Calculated properties

Within a hydrogen-like model (on r2SCAN+rVV10's band mass), interstitial H in Bi4SiSe7 (space group P-3m1) (remark: a hydrogen-like estimate) is found to have a depth of the defect's deepest level from the nearer band edge of 0.00 eV and a donor depth below Ec of 0.00 eV.